Simulation summary

a Ge dangling bond (backed by two O and one Ge) with added H near the interface of GeO2 on Ge(001) (model 2), 1.2 Å into the amorphous GeO2 from interface 1 | r2SCAN (remark: one site in one model; shallow levels aren't counted; a lower structure may be missing) | equilibrium charge state for any Fermi level position in the Ge gap: 0.00 e